When In5Rh [I4/mcm] is calculated with HISS, the density of states within about 0.4 eV of the Fermi energy is 0.348 states/eV per atom.